First-principles data

At the WC level, NiAu$_{2}$In in No. 123 shows a density of states within about 0.2 eV of the Fermi level of 0.587 states/eV per atom and a mean Fermi velocity of 5.727 10⁵ m/s. According to PBEsol, La$_{3}$In$_{2}$Ga in No. 164 (-0.75% uniaxial strain along [11-20]) has a density of states within about 0.2 eV of the Fermi level of 0.627 states/eV per atom, an energy relative to the unstrained cell of 0.287 meV/atom and a uniaxial stress, positive in tension of -0.416 GPa. At the vdW-DF3-opt1 level, TaV$_{2}$N in No. 12 shows a density of states within about 0.2 eV of the Fermi level of 0.593 states/eV per atom and a mean Fermi velocity of 3.212 10⁵ m/s. According to r²SCAN, TaTi$_{2}$Mo$_{5}$ in No. 139 has a density of states within about 0.2 eV of the Fermi level of 0.931 states/eV per atom. At the r²SCAN level, W$_{2}$Mo in No. 69 shows a density of states within about 0.2 eV of the Fermi level of 0.454 states/eV per atom, a mean Fermi velocity of 7.916 10⁵ m/s, a Drude plasma energy (mean over directions) of 7.538 eV and a resistivity times mean free path, ρλ (mean over directions) of 8.255 10⁻¹⁶ Ω m². According to r²SCAN, antiperovskite La3InO in Pm-3m (+1.5% uniaxial strain along [110]) has a density of states within about 0.2 eV of the Fermi level of 0.594 states/eV per atom, an energy relative to the unstrained cell of 1.822 meV/atom and a uniaxial stress, positive in tension of 1.437 GPa. At the vdW-DF3-opt2 level, BaLaAg$_{2}$Sb$_{2}$ in No. 164 (on the lattice of BaLaPd2Sb2) shows a density of states within about 0.2 eV of the Fermi level of 0.558 states/eV per atom. At the r²SCAN-L level, YCu$_{2}$Sn in No. 225 shows a density of states within about 0.2 eV of the Fermi level of 0.283 states/eV per atom and a mean Fermi velocity of 8.938 10⁵ m/s.